Computed values

thermal atomic layer deposition of iridium on the Ir(211) surface from Ir(EtCp)(cod) followed by O2 and then H2, doses: 10 Pa for 2 s then 100 Pa for 10 s then 100 Pa for 10 s, with 5 s purges, cod: 1,5-cyclooctadiene by a mean-field microkinetic model on optB88-vdW//rev-vdW-DF2 (worse than guessing on published processes) (remark: this model missed its lab check; every site acts as a step edge in the model; the precursor already loosens a ligand as it lands; the model has no sink for the precursor's carbon, so any that stays limits growth; no growth of Ir, with solid C favoured; that may be false, as this functional puts deposition too far uphill) -> net areal density of Ir atoms added per cycle at 100 °C 0.00 atoms/nm²